Simulation summary

We ran r2SCAN on CaMg<sub>2</sub>ZnF<sub>8</sub> in Cmmm, #65 and found that its mean force-constant self-term for Ca is 193 N/m, its mean force-constant self-term for Mg is 177 N/m, its mean force-constant self-term for Zn is 172 N/m and its mean force-constant self-term for F is 111 N/m.
We ran r²SCAN+rVV10 on defect chalcopyrite CdAl<sub>2</sub>Te<sub>4</sub> and found that its mean force-constant self-term for Cd is 77 N/m, its mean force-constant self-term for Al is 135 N/m and its mean force-constant self-term for Te is 110 N/m.
We ran r2SCAN on strontium pyroniobate in C2/m, #12 and found that its mean force-constant self-term for Sr is 135 N/m, its mean force-constant self-term for Nb is 676 N/m and its mean force-constant self-term for O is 216 N/m.
We ran r2SCAN on CdZn<sub>4</sub>Se<sub>5</sub> in R3m, #160 and found that its mean force-constant self-term for Cd is 105 N/m, its mean force-constant self-term for Zn is 93 N/m and its mean force-constant self-term for Se is 134 N/m.